DFT results

At the PBE0-D3(BJ)//ωB97X-D3(BJ) level, gaseous CoCp2 (name: bis(cyclopentadienyl)cobalt) (remark: the double hybrid and the other functionals disagree; a ground state's spin is unsure) shows a vertical IE of 5.68 eV and an adiabatic IE of 5.49 eV. At the CCSD(T)//ωB97X-D3(BJ) level, gaseous GeMeI (name: iodo(methyl)germanium) (remark: not checked against measurements) shows a vertical IE of 8.72 eV, an adiabatic IE of 8.47 eV and an adiabatic electron affinity of 1.30 eV. At the ωB97M-V//ωB97X-D3(BJ) level, gaseous CF3CH2CH3 (name: 1,1,1-trifluoropropane) shows a vertical IE of 12.85 eV and an adiabatic IE of 11.51 eV. According to r²SCAN-D4//ωB97X-D3(BJ), gaseous SiH2FCl (name: chlorofluorosilane) (remark: this method's mean absolute error is over its lab check's limit) has a vertical IE of 11.53 eV. At the CCSD(T)//ωB97X-D3(BJ) level, gaseous BH2(OiPr) (name: isopropoxyborane) (remark: not checked against measurements) shows a vertical IE of 11.24 eV and an adiabatic IE of 10.18 eV. At the PBE0-D3(BJ)//ωB97X-D3(BJ) level, gaseous Co(C2H4) (name: (ethylene)cobalt) (remark: not checked against measurements; the double hybrid and the other functionals disagree; a ground state's spin is unsure) shows a vertical IE of 6.07 eV. According to PBE0-D3(BJ)//ωB97X-D3(BJ), gaseous Ta(O)H2 (name: dihydridooxotantalum) (remark: not checked against measurements) has a vertical IE of 8.55 eV, an adiabatic IE of 8.18 eV and an EA_v of 1.01 eV. At the PBE0-D3(BJ)//ωB97X-D3(BJ) level, gaseous TaOI (name: iodooxotantalum) (remark: not checked against measurements; a ground state's spin is unsure) shows a vertical IE of 7.88 eV, an adiabatic IE of 7.70 eV and an adiabatic electron affinity of 1.78 eV. At the CCSD(T)//ωB97X-D3(BJ) level, gaseous Ta(O)Me (name: methyloxotantalum) (remark: not checked against measurements) shows a vertical IE of 7.38 eV, an adiabatic IE of 7.31 eV, an EA_v of 1.22 eV and an adiabatic electron affinity of 1.34 eV. According to B2GP-PLYP-D3(BJ)//ωB97X-D3(BJ), gaseous GeCl3(OPh) (name: trichloro(phenoxy)germane) (remark: not checked against measurements) has a vertical IE of 9.06 eV, an adiabatic IE of 8.44 eV, an EA_v of 0.33 eV, an adiabatic electron affinity of 1.74 eV and an E(neutral) − E(anion) at the anion's equilibrium geometry of 3.40 eV. At the ωB97M-V//ωB97X-D3(BJ) level, gaseous Fe(dmbd) (name: (2,3-dimethylbutadiene)iron) (remark: not checked against measurements; spin-contaminated) shows a vertical IE of 6.36 eV and an EA_v of 0.50 eV. At the ωB97M-V//ωB97X-D3(BJ) level, gaseous TeO2(OH) (name: hydroxodioxotellurium) (remark: not checked against measurements) shows a vertical IE of 10.60 eV, a first adiabatic ionization energy (cation relaxes to a rearranged structure) of 9.29 eV, an EA_v of 3.57 eV, an adiabatic electron affinity of 3.97 eV and an E(neutral) − E(anion) at the anion's equilibrium geometry of 4.18 eV. At the r²SCAN-D4//ωB97X-D3(BJ) level, gaseous ReI (name: rhenium monoiodide) (remark: not checked against measurements; a ground state's spin is unsure) shows a vertical IE of 7.60 eV, an adiabatic IE of 7.45 eV and an adiabatic electron affinity of 1.66 eV. According to ωB97M-V//ωB97X-D3(BJ), gaseous ZrPhCl3 (name: trichloro(phenyl)zirconium) (remark: not checked against measurements) has a vertical IE of 9.44 eV, an adiabatic IE of 8.91 eV, an EA_v of 1.08 eV, an adiabatic electron affinity of 1.48 eV and an E(neutral) − E(anion) at the anion's equilibrium geometry of 1.90 eV. At the r²SCAN-D4//ωB97X-D3(BJ) level, gaseous ScCl2 (name: scandium dichloride) (remark: not checked against measurements) shows a vertical IE of 7.58 eV, an adiabatic IE of 6.94 eV and an adiabatic electron affinity of 1.44 eV. At the PBE0-D3(BJ)//ωB97X-D3(BJ) level, gaseous SiH2ClBr (name: bromochlorosilane) shows a vertical IE of 10.80 eV and an adiabatic IE of 10.54 eV. At the B2GP-PLYP-D3(BJ)//ωB97X-D3(BJ) level, gaseous HfCl(NH2)2 (name: diamidochlorohafnium) (remark: not checked against measurements) shows a vertical IE of 6.58 eV, an adiabatic IE of 6.42 eV, an EA_v of 0.50 eV, an adiabatic electron affinity of 0.64 eV and an E(neutral) − E(anion) at the anion's equilibrium geometry of 0.73 eV. At the PBE0-D3(BJ)//ωB97X-D3(BJ) level, gaseous NiO(OH) (name: hydroxooxonickel) (remark: not checked against measurements) shows a vertical IE of 10.64 eV, an EA_v of 2.61 eV, an adiabatic electron affinity of 2.66 eV and an E(neutral) − E(anion) at the anion's equilibrium geometry of 2.75 eV. At the PBE0-D3(BJ)//ωB97X-D3(BJ) level, gaseous GaCl(NEt2) (name: chloro(diethylamido)gallium) (remark: not checked against measurements) shows a vertical IE of 8.14 eV, an EA_v of 1.52 eV, an adiabatic electron affinity of 2.25 eV and an E(neutral) − E(anion) at the anion's equilibrium geometry of 2.81 eV. According to CCSD(T)//ωB97X-D3(BJ), gaseous ZnMe(OH) (name: hydroxo(methyl)zinc) (remark: not checked against measurements) has a vertical IE of 10.73 eV and an adiabatic IE of 10.14 eV. At the CCSD(T)//ωB97X-D3(BJ) level, gaseous LuH2 (name: lutetium dihydride) (remark: not checked against measurements) shows a vertical IE of 6.41 eV, an adiabatic IE of 6.38 eV, an EA_v of 1.03 eV, an adiabatic electron affinity of 1.15 eV and an E(neutral) − E(anion) at the anion's equilibrium geometry of 1.19 eV. According to CCSD(T)//ωB97X-D3(BJ), gaseous SeEt2 (name: diethylselenium) has a vertical IE of 8.17 eV. At the PBE0-D3(BJ)//ωB97X-D3(BJ) level, gaseous AlCl3 (name: aluminium trichloride) shows a vertical IE of 11.42 eV and an adiabatic IE of 11.20 eV. According to r²SCAN-D4//ωB97X-D3(BJ), gaseous HfH3(SH) (name: trihydrido(sulfanyl)hafnium) (remark: not checked against measurements) has a vertical IE of 10.03 eV, a first adiabatic ionization energy (cation relaxes to a rearranged structure) of 8.67 eV, an EA_v of 0.50 eV, an adiabatic electron affinity of 0.84 eV and an E(neutral) − E(anion) at the anion's equilibrium geometry of 1.21 eV. According to PBE0-D3(BJ)//ωB97X-D3(BJ), gaseous SbCl3(OH2) (name: aquatrichloroantimony) (remark: not checked against measurements) has a vertical IE of 10.13 eV, an adiabatic IE of 9.55 eV, an EA_v of 0.34 eV, an adiabatic electron affinity (anion is a weakly bound complex of fragments) of 1.96 eV and a vertical detachment energy of the anion (weakly bound fragments) of 3.95 eV. At the ωB97M-V//ωB97X-D3(BJ) level, gaseous InPhCl2 (name: dichloro(phenyl)indium) (remark: not checked against measurements) shows a vertical IE of 9.64 eV, an adiabatic IE of 9.28 eV, an EA_v of 0.35 eV, an adiabatic electron affinity of 1.74 eV and an E(neutral) − E(anion) at the anion's equilibrium geometry of 2.79 eV. At the B2GP-PLYP-D3(BJ)//ωB97X-D3(BJ) level, gaseous Ga(O2CH) (name: (formato)gallium) (remark: not checked against measurements) shows a vertical IE of 9.50 eV, an adiabatic IE of 9.28 eV, an adiabatic electron affinity (anion optimises to a rearranged structure) of 0.10 eV and a VDE of the rearranged anion of 0.65 eV. According to ωB97M-V//ωB97X-D3(BJ), gaseous IrS (name: iridium monosulfide) (remark: not checked against measurements) has a vertical IE of 8.77 eV, an adiabatic IE of 8.77 eV, an EA_v of 1.86 eV, an adiabatic electron affinity of 1.89 eV and an E(neutral) − E(anion) at the anion's equilibrium geometry of 1.90 eV. According to B2GP-PLYP-D3(BJ)//ωB97X-D3(BJ), gaseous HfCp2Me2 (name: bis(cyclopentadienyl)dimethylhafnium) (remark: not checked against measurements) has a vertical IE of 8.40 eV and an adiabatic IE of 7.78 eV. At the B2GP-PLYP-D3(BJ)//ωB97X-D3(BJ) level, gaseous Nb(O)H (name: hydridooxoniobium) (remark: not checked against measurements) shows a vertical IE of 7.55 eV, an adiabatic IE of 7.52 eV and an EA_v of 0.86 eV. At the ωB97M-V//ωB97X-D3(BJ) level, gaseous Ga(SiMe3)Cl2 (name: dichloro(trimethylsilyl)gallium) (remark: not checked against measurements) shows a vertical IE of 9.63 eV, an adiabatic IE of 8.81 eV, an EA_v of 0.19 eV, an adiabatic electron affinity of 1.18 eV and an E(neutral) − E(anion) at the anion's equilibrium geometry of 2.21 eV. According to r²SCAN-D4//ωB97X-D3(BJ), gaseous In(allyl)Me2 (name: (allyl)dimethylindium) (remark: not checked against measurements) has a vertical IE of 7.75 eV, an adiabatic IE of 6.84 eV, an adiabatic electron affinity (anion optimises to a rearranged structure) of 0.62 eV and a VDE of the rearranged anion of 1.23 eV.